gas-phase insertion reaction of SiHCl with InCl₃ giving In(SiHCl₂)Cl₂ / ωB97X-D3(BJ) / distance in the product between the formerly bonded In and Cl atoms: 3.69 Å / residual In···Cl Mayer bond order in the product after cleavage of that bond: 0.04 / length of the newly formed In–Si bond in the product: 2.52 Å / product Mayer bond order for the newly created In–Si bond: 0.88 / length of the newly formed Si–Cl bond in the product: 2.04 Å / product Mayer bond order for the newly created Si–Cl bond: 1.18